DFT results

| compound | symmetry | functional | remark | highest phonon wavenumber at q = 0 (without LO–TO splitting) [cm^-1] |
|---|---|---|---|---|
| Ge<sub>4</sub>Ni<sub>2</sub>Pd | R-3m | r2SCAN | without LO-TO splitting | 265 |